Calculated properties

4H-silicon carbide (P6$_{3}$mc), Si–Ti complex (Si$_{C}$–Ti$_{Si}$), 4H polytype, charge +1, spin 1/2, on the quasi-cubic site of C and the quasi-cubic site of Si, about C3v symmetry, nucleus: Si with 4 C at 1.88 to 2.00 Å, 6.66 Å from the atom with the most spin by DD-PBE0 on HSE06 geometries (remark: the isotropic part lacks core polarization) -> isotropic HFCC of ²⁹Si -16.4 MHz, anisotropic ²⁹Si hyperfine constant b (A∥ = a + 2b) -2.71 MHz
diamond cubic Si (Fd-3m), B on Si's site next to interstitial Ni, charge 0, spin 1/2, about Cs symmetry, nucleus: Si with 4 Si at 2.35 to 2.38 Å, 4.4 Å from the atom with the most spin, mean of 2 alike by PBEsol on HSE06 geometries (remark: another electronic state than HSE06's; the isotropic part lacks core polarization) -> isotropic HFCC of ²⁹Si 0.82 MHz, anisotropic ²⁹Si hyperfine constant b (A∥ = a + 2b) 0.29 MHz